First-principles data

| crystal | space group | functional | energy of formation [eV/atom] |
|---|---|---|---|
| tetragonal Mg2Cu2AgZn5 | P4/mbm | DFT-r2SCAN | -0.08 |
| trigonal KNa2Cl3 | P-3m1 | DFT-r2SCAN | -2.13 |
| HfTa2Fe9 | R-3m | DFT-r2SCAN | -0.07 |
| monoclinic Cs3Ge2BO7 | C2/c | DFT-r2SCAN | -2.09 |
| monoclinic W2CoP3 | C2/m | DFT-r2SCAN | -0.40 |
| rhombohedral Zr2Ir3Ge | R-3m | DFT-r2SCAN | -0.82 |
| monoclinic Ag3Zn2Ga2 | C2/m | DFT-r2SCAN | 0.02 |
| trigonal RbUV2O8 | P-3m1 | r2SCAN+U | -2.73 |
| triclinic C30H18O6 | P-1 | r2SCAN+rVV10 | -0.06 |
| trigonal CaHgUBr6 | P-31c | r2SCAN+rVV10 | -1.57 |
| TlYSnBr6 | P-31c | r2SCAN+rVV10 | -1.42 |
| tetragonal Ti6InGa2 | P42/mnm | DFT-r2SCAN | -0.31 |